Calculated properties

When VCo<sub>2</sub>Pt<sub>3</sub> (Cmmm) is calculated with r²SCAN, the bare plasma frequency ω<sub>pl</sub> is 4.16 eV, the root-mean-square Fermi velocity is 3.62 ×10⁵ m/s, the electrical resistivity times electron MFP is 12.2 ×10⁻¹⁶ Ω m², the ω<sub>p</sub>,min is 3.97 eV, the largest principal plasma frequency is 4.31 eV and the best-axis ρλ is 11.7 ×10⁻¹⁶ Ω m². When ScNiAl (Pnma) is calculated with r²SCAN, the ε<sub>2</sub>^inter(0.5 eV) is 58, the ε<sub>2</sub>^inter(0.75 eV) is 44, the ε<sub>2</sub>^inter(1 eV) is 42, the ε<sub>2</sub>^inter(1.25 eV) is 36, the ε<sub>2</sub>^inter(1.5 eV) is 27 and the ε<sub>2</sub>^inter(2 eV) is 22. We ran r²SCAN on the 99Ru nuclear gamma resonance (NGR) spectrum of Ru<sub>2</sub>RhAl<sub>3</sub> (P4/mmm) and found that its isomeric shift of ruthenium referred to Ru metal is -0.40 mm/s, its quadrupole coupling eQV_zz at the Ru site is 0.08 mm/s, its EFG V<sub>zz</sub> (Ru) is 1.03 ×10²¹ V/m² and its η<sub>Q</sub>(Ru) is 0.00. When ScAuAl (P-62c) is calculated with r²SCAN, the ε<sub>2</sub>^inter(3 eV) is 11 and the ε<sub>2</sub>^inter(5 eV) is 6.7. We ran r2SCAN+U shifted to the HSE06 gap on Li<sub>3</sub>CoMnO<sub>5</sub> (C2/m) and found that its zero-frequency electronic refractive index is 2.21, its clamped-ion dielectric permittivity ε(∞) is 4.90, its index of refraction n for 589 nm light is 2.31, its birefringence in the long-wavelength limit is 0.196, its double refraction for 589 nm light is 0.228 and its Abbe value is 18. When η-MgZn<sub>2</sub> is calculated with r²SCAN, the mean Bader atomic volume of magnesium is 6.6 Å3 and the mean Bader atomic volume of zinc is 20.7 Å3. When Y<sub>2</sub>ZrPt<sub>9</sub> (P4/mmm) is calculated with r²SCAN, the NN Pt–Pt separation is 2.82 angstrom, the minimum Zr–Pt interatomic distance is 2.82 angstrom and the minimum Y–Pt interatomic distance is 2.88 angstrom. We ran r²SCAN on Ru<sub>2</sub>TiGa (P4/mmm) and found that its optical dielectric constant (real part, 633 nm) is 22 and its imaginary permittivity ε″ at 633 nm is 20. When Hf2ZrN (Pnna) is calculated with r²SCAN, the 44 component of the elastic stiffness tensor in Voigt notation is 83.1 GPa, the 55 component of the elastic stiffness tensor in Voigt notation is 92.5 GPa and the 66 component of the elastic stiffness tensor in Voigt notation is 93.7 GPa. We ran r2SCAN+rVV10 on Ca<sub>5</sub>Y<sub>3</sub>Se<sub>8</sub> (R-3m) and found that its EFG V<sub>zz</sub> (Y) is -0.26 ×10²¹ V/m² and its η<sub>Q</sub>(Y) is 0.16. We ran r2SCAN+rVV10 on Cs<sub>3</sub>Y<sub>2</sub>ThS<sub>6</sub> (C2/m) and found that its optical dielectric constant (real part, 633 nm) is 3.6 and its imaginary permittivity ε″ at 633 nm is 0.50. We ran r2SCAN+rVV10 on K<sub>2</sub>TlNpSe<sub>4</sub> (P2/m) and found that its total DOS at the Fermi energy calculated with SOC is 0.30 per eV per atom.